Relaxed structures from a DFT study of TaHCp2(NH) adsorbed on N-terminated ε-TaN(10-11)

They can include metastable forms and reference structures, such as a clean host or a free molecule. Learned potentials proposed many of the starting structures, and made any amorphous part.

A slab (C10H12N85Ta85), relaxed in rev-vdW-DF2 with the first 98 atoms held:
192
Lattice="14.9646 0 0 -5.2147 13.088 0 0 0 27.5" pbc="T T F"
N 11.251 1.442 6
N 1.955 3.312 6
N 7.623 5.182 6
N -1.673 7.051 6
N 3.996 8.921 6
N 9.664 10.791 6
N 0.368 12.661 6
Ta 7.607 0.112 6.553
Ta 13.276 1.981 6.553
Ta 3.98 3.851 6.553
Ta 9.648 5.721 6.553
Ta 0.352 7.59 6.553
Ta 6.02 9.46 6.553
Ta -3.276 11.33 6.553
N 3.023 0.073 6.961
Ta 1.599 1.541 6.961
N 8.692 1.943 6.961
Ta 7.267 3.411 6.961
N -0.604 3.812 6.961
Ta -2.029 5.281 6.961
N 5.064 5.682 6.961
Ta 3.64 7.15 6.961
N 10.732 7.552 6.961
Ta 9.308 9.02 6.961
N 1.436 9.422 6.961
Ta 0.012 10.89 6.961
N 7.105 11.291 6.961
Ta 5.68 12.76 6.961
Ta 4.886 1.101 7.369
Ta 10.555 2.971 7.369
Ta 1.259 4.841 7.369
Ta 6.927 6.711 7.369
Ta -2.369 8.58 7.369
Ta 3.3 10.45 7.369
Ta 8.968 12.32 7.369
N -0.182 1.239 7.922
N 5.487 3.109 7.922
N 11.155 4.979 7.922
N 1.859 6.848 7.922
N 7.527 8.718 7.922
N -1.769 10.588 7.922
N 3.9 12.457 7.922
N 6.716 0.673 8.447
N 12.385 2.542 8.447
N 3.089 4.412 8.447
N 8.757 6.282 8.447
N -0.539 8.151 8.447
N 5.129 10.021 8.447
N -4.167 11.891 8.447
Ta 8.741 1.212 9
Ta -0.555 3.081 9
Ta 5.113 4.951 9
Ta 10.782 6.821 9
Ta 1.486 8.69 9
Ta 7.154 10.56 9
Ta -2.142 12.43 9
Ta 12.029 0.772 9.408
N 4.157 1.173 9.408
Ta 2.733 2.641 9.408
N 9.826 3.043 9.408
Ta 8.401 4.511 9.408
N 0.529 4.912 9.408
Ta -0.895 6.381 9.408
N 6.198 6.782 9.408
Ta 4.773 8.251 9.408
N -3.098 8.652 9.408
Ta 10.442 10.12 9.408
N 2.57 10.521 9.408
Ta 1.146 11.99 9.408
N 8.239 12.391 9.408
Ta 0.352 0.332 9.816
Ta 6.02 2.201 9.816
Ta 11.689 4.071 9.816
Ta 2.393 5.941 9.816
Ta 8.061 7.811 9.816
Ta -1.235 9.68 9.816
Ta 4.433 11.55 9.816
N 10.248 0.469 10.369
N 0.952 2.339 10.369
N 6.62 4.209 10.369
N 12.289 6.078 10.369
N 2.993 7.948 10.369
N 8.661 9.818 10.369
N -0.635 11.688 10.369
N 7.85 1.772 10.894
N -1.446 3.642 10.894
N 4.223 5.512 10.894
N 9.891 7.382 10.894
N 0.595 9.251 10.894
N 6.263 11.121 10.894
N -3.033 12.991 10.894
Ta 4.206 0.442 11.447
Ta 9.875 2.312 11.447
Ta 0.579 4.181 11.447
Ta 6.247 6.051 11.447
Ta -3.049 7.921 11.447
Ta 2.619 9.79 11.447
Ta 8.288 11.66 11.447
Ta 13.189 1.865 11.85
N 5.275 2.282 11.845
Ta 0.25 7.477 11.843
N 7.333 7.879 11.837
Ta 7.524 -0.001 11.859
N 14.599 0.394 11.861
Ta 3.859 3.749 11.861
N 10.963 4.135 11.856
Ta 9.542 5.605 11.865
N 1.669 6.016 11.852
Ta 5.914 9.346 11.86
N -1.957 9.739 11.854
Ta -3.369 11.21 11.853
N 3.716 11.612 11.867
Ta 1.487 1.441 12.279
Ta 7.144 3.29 12.278
Ta 12.827 5.17 12.259
Ta 3.52 7.054 12.273
Ta 9.197 8.905 12.266
Ta -0.098 10.774 12.265
Ta 5.572 12.648 12.269
N 11.403 1.574 12.787
N 2.089 3.448 12.81
N 7.761 5.295 12.8
N -1.53 7.185 12.784
N 4.125 9.045 12.813
N 9.806 10.922 12.799
N 0.513 12.793 12.786
N 8.996 2.838 13.336
N -0.331 4.71 13.329
N 5.364 6.563 13.334
N 11.018 8.424 13.344
N 1.724 10.324 13.335
N 7.389 12.182 13.333
N 3.288 0.944 13.378
Ta 5.319 1.542 13.866
Ta 11.062 3.466 13.923
Ta 1.741 5.346 13.931
Ta 7.436 7.182 13.854
Ta -1.88 9.064 13.932
Ta 9.47 12.825 13.937
Ta 3.813 10.923 13.953
Ta 8.619 1.054 14.306
N 0.769 1.567 14.336
Ta -0.725 2.92 14.271
N 6.381 3.386 14.341
N 12.088 5.306 14.315
Ta 10.603 6.649 14.288
N 2.761 7.186 14.29
Ta 1.285 8.531 14.264
N 8.475 9.009 14.33
Ta 6.984 10.387 14.255
N -0.788 10.868 14.329
Ta -2.308 12.203 14.26
N 4.871 12.758 14.333
Ta 4.924 4.875 14.45
Ta 11.957 0.745 14.59
Ta -0.998 6.36 14.597
Ta 4.733 8.098 14.629
Ta 10.363 10.084 14.603
Ta 1.082 11.963 14.582
Ta 2.639 2.629 14.661
Ta 8.312 4.359 14.673
N 6.789 0.781 15.228
N 12.486 2.578 15.157
N 3.099 4.503 15.19
N -0.454 8.166 15.174
N 5.257 10.014 15.151
N -4.065 11.908 15.16
N 8.799 6.309 15.253
H 8.459 2.606 15.731
N 4.399 2.077 15.786
C 6.519 7.283 16.003
H 4.19 1.168 16.227
C 5.28 6.435 16.229
Ta 6.442 2.586 16.293
C 7.79 6.39 16.334
H 6.579 8.193 16.62
C 5.714 5.038 16.665
C 7.215 4.959 16.716
H 4.512 6.833 16.921
H 8.282 6.819 17.229
H 5.13 4.719 17.535
H 8.175 0.313 17.617
H 7.652 4.735 17.694
H 0.307 12.998 17.76
C 7.444 1.028 17.986
C 6.045 0.814 18.067
C 7.712 2.349 18.422
H 8.692 2.816 18.466
C 5.443 1.999 18.554
H 4.379 2.167 18.699
C 6.471 2.943 18.786
H 6.331 3.946 19.178
